Calculated properties

In2PtPd [Fm-3m] | DFT-HSE06 | lowest ω_opt(Γ) (< 0 if imaginary) 80.88 cm^-1
GaHfSi [Imma] | SG4 | mean atomic volume 15.8 A^3/atom
Al4GaInP2Sb4 [Cm] | optB86b-vdW | computed E_gap 0.69 eV
Pb3S2Se [C2/c] | DFT (LDA) (remark: doubtful: the gap is so narrow that the bands may be crossed or inverted) | computed lowest direct band-gap energy E_dir 0.037 eV
Sn5SSe2Te2 [R3m] | DFT-PBEsol | elastic modulus C44 50.22 GPa | Hill-averaged Poisson ratio 0.257 | longitudinal acoustic velocity (polycrystalline average) 3.863 km s⁻¹ | polycrystalline shear wave velocity 2.210 km s⁻¹ | θD from elastic constants 242.2 K
YLa2Mg [P4mm] | DFT-HSE06 | formation energy -0.06 eV/atom
Sn2RbCsO3 [R-3m], (10-10) plane strained biaxially by -2.4%, remaining dimensions unchanged | DFT (LDA) | lowest ω_opt(Γ) (< 0 if imaginary) 35.57 cm^-1
Cs2K2Mg4SbAs3 [I4mm] | r2SCAN+SOC | mean atomic volume 30.9 A^3/atom